With PET-OMAD-S (machine-learned potential), we obtain for the (110) surface of Ti2MoCu (space group Fm-3m) (4.3 Å film) an E_surf of 2.03 J m⁻².
Calculations on Pb3ZnSTe3 (space group Amm2, orthorhombic) with HSE06 hybrid DFT yield an electron effective mass of 0.22 m0.